## Ga₅Zn₂La [Immm]
r2SCAN results
g(EF): 0.30 per eV per atom

## Ag5I4Cl [R3m]
r2SCAN+rVV10 results
4d-projected electron count per Ag site in the occupied bands: 9.9
normalized first moment of the occupied Ag 4d projected density of states about the VBM: -3.06 eV
5p-projected electron count per I site in the occupied bands: 5.5
normalized first moment of the occupied I 5p projected density of states about the VBM: -2.71 eV
3p-projected electron count per Cl site in the occupied bands: 5.6
normalized first moment of the occupied Cl 3p projected density of states about the VBM: -3.73 eV

## Hf2TiN [Immm]
r2SCAN results
bare plasma frequency ωpl: 3.62 eV
rms band velocity at the Fermi level: 4.26 ×10⁵ m/s
product of electrical resistivity ρ and carrier mean free path λ: 16.6 ×10⁻¹⁶ Ω m²
minimum plasma energy ħω_p: 2.85 eV
plasma frequency along the direction where it is highest: 4.66 eV
resistivity–mean free path product along the best axis: 9.61 ×10⁻¹⁶ Ω m²

## Sc₄NIBr₄ [C2/m]
HSE06 results
theoretical band gap including spin-orbit coupling: 0.00 eV

## Tc₂NaBr₈ [P-1]
r2SCAN+rVV10 results
average electron effective mass: 5.90 m_e

## MgMn4S8 [R-3m]
r2SCAN results
Mn 3d partial density of states at the Fermi level per eV per Mn atom: 0.10
S 3p partial density of states at the Fermi level per eV per S atom: 0.075

## Ta3SiTe6 [Pnma]
r2SCAN+rVV10 results
theoretical band gap including spin-orbit coupling: 0.00 eV

## ordered Mg₁.₅Zn₀.₅Ni [Fd-3m]
r2SCAN results
imaginary part of the interband dielectric function at 0.5 eV: 83
imaginary part of the interband dielectric function at 0.75 eV: 33
imaginary part of the interband dielectric function at 1 eV: 28
imaginary part of the interband dielectric function at 1.25 eV: 28
imaginary part of the interband dielectric function at 1.5 eV: 27
imaginary part of the interband dielectric function at 2 eV: 19